First-principles data

Compound  Case  Theory  Remark  Result
tetragonal (P42/nmc) HfO2 with Sr on 3.12% of the cation sites, compensating vacancies on 1.56% of the O sites and uncompensated vacancies on 3.12% of the O sites  stress-free, one quasi-random Hf31SrO61 cell  r2SCAN+rVV10  the tetragonal cell is distorted, and is tetragonal only on average  mean net Bader charge of Sr 1.60 e; mean net Bader charge of Hf 2.65 e; mean net Bader charge of O -1.37 e
(Sr, W) co-doped monoclinic Hf0.5Zr0.5O2 (P21/c) with 6.25% Sr and 6.25% W on the cation sites  stress-free, Hf14Zr14Sr2W2O64 SQS supercell, one configuration  r2SCAN+rVV10  -  mean net Bader charge of Sr 1.58 e; mean net Bader charge of Hf 2.72 e; mean net Bader charge of Zr 2.68 e; mean net Bader charge of W 3.13 e; mean net Bader charge of O -1.33 e